LiSb [P4/mmm], neutral Sb_Li, 32-atom cell, Li-rich
functional: TPSS
remark: doubtful: it includes the strain energy of another functional's geometry
ΔE_f: 2.69 eV

ordered MgS0.5Se0.5 [R-3m], neutral Mg_i, 28-atom cell, from the pure elements
functional: PET-OMat-S (machine-learned potential)
ΔE_f: 3.94 eV

SnSb2Te4, neutral Sn vacancy in a sheet, 28-atom cell, from the pure elements
functional: PBE+D3
remark: doubtful: it includes the strain energy of another functional's geometry
ΔE_f: 1.46 eV

AsGa4N2P [P3m1], neutral Vac_Ga (next to 3 N), 32-atom cell, from the pure elements
functional: DFT-PBEsol
remark: doubtful: it includes the strain energy of another functional's geometry
ΔE_f: 3.09 eV

SSeW, neutral S_Se in a sheet, 36-atom cell, from the pure elements
functional: SevenNet-l3i5 (machine-learned potential)
ΔE_f: -0.40 eV

ordered W0.5Mo0.5PCl [P3m1], neutral Vac_P (next to 3 Mo), 24-atom cell, from the pure elements
functional: PET-OMat-S (machine-learned potential)
remark: doubtful: it includes the strain energy of another functional's geometry
ΔE_f: 1.68 eV

ordered Hg0.2Zn0.8Te [Cm], neutral Hg_Te (site 1 of 5), 30-atom cell, from the pure elements
functional: DFT-PBE
remark: doubtful
ΔE_f: 2.66 eV

ordered Cd0.4Zn0.6S [Cm], neutral Vac_Zn (site 3 of 3), 30-atom cell, from the pure elements
functional: DFT (LDA)
remark: doubtful: it includes the strain energy of another functional's geometry
ΔE_f: 4.13 eV

Li3PS2Se2 [P-421m], neutral Li_Se, 32-atom cell, from the pure elements
functional: DFT-PBE
ΔE_f: 0.76 eV

InGaZnO4 [R3m], neutral O vacancy (next to 1 Ga and 3 In), 28-atom cell, from the pure elements
functional: vdW-DF-cx
remark: doubtful: it includes the strain energy of another functional's geometry
ΔE_f: 4.71 eV

Hf3N8Nb5 [Pmm2], neutral Vac_N (site 3 of 4), 32-atom cell, from the pure elements
functional: DFT-PBEsol
remark: doubtful
ΔE_f: 3.26 eV

AlLiS2 [P3m1], neutral S_Li, 36-atom cell, from the pure elements
functional: WC
remark: doubtful: it includes the strain energy of another functional's geometry
ΔE_f: 4.40 eV

Ag2InSn [P4/mmm], neutral Vac_In, 32-atom cell, from the pure elements
functional: DFT (LDA)
remark: doubtful: it includes the strain energy of another functional's geometry
ΔE_f: 0.63 eV

ordered In0.25Ga0.75Te0.25Se0.75 [P3m1], neutral Se_Ga (site 2 of 3), under +2% of biaxial strain in the (0001) plane (on the ordered crystal's own axes), 32-atom cell, from the pure elements
functional: PBE+D3(BJ)
ΔE_f: 1.98 eV

C2HfSi [P3m1], neutral Vac_Si (site 2 of 3), 36-atom cell, from the pure elements
functional: RPBE
remark: doubtful: it includes the strain energy of another functional's geometry
ΔE_f: 6.23 eV

Nb2O9Sr3Ti [P-3m1], neutral Nb_Sr (site 1 of 2), 30-atom cell, from the pure elements
functional: DFT-PBEsol
ΔE_f: 6.36 eV

Mo2N4TaW [P3m1], neutral Vac_Ta, 32-atom cell, from the pure elements
functional: DFT (LDA)
remark: doubtful: it includes the strain energy of another functional's geometry
ΔE_f: 1.12 eV

tetragonal GeO2, neutral Vac_Ge, 48-atom cell, Ge-rich
functional: DFT-PBE
remark: doubtful: it includes the strain energy of another functional's geometry
ΔE_f: 11.25 eV

MgPb2S2Se [C2/m], neutral Vac_Mg, 30-atom cell, from the pure elements
functional: DFT-PBE
ΔE_f: 3.44 eV

Co2Si2TiV [Pmn21], neutral Si_Co (site 2 of 2), 24-atom cell, from the pure elements
functional: PET-OMat-S (machine-learned potential)
ΔE_f: 0.93 eV

CuIn2 [Fm-3m], neutral Vac_In, 24-atom cell, Cu-rich
functional: DFT-PBEsol
remark: doubtful
ΔE_f: 1.34 eV

ordered GaAs0.75Sb0.25 [Amm2], neutral H_i, 32-atom cell, from the pure elements
functional: optB88-vdW
remark: doubtful: it includes the strain energy of another functional's geometry
ΔE_f: 1.54 eV

CsNbWO6 [Imma], neutral W vacancy, 36-atom cell, from the pure elements
functional: DFT-PBEsol
ΔE_f: 18.95 eV

Ge3Ti5 [P63/mcm], neutral Vac_Ge, 32-atom cell, Ge-rich
functional: DFT-r2SCAN
ΔE_f: 4.14 eV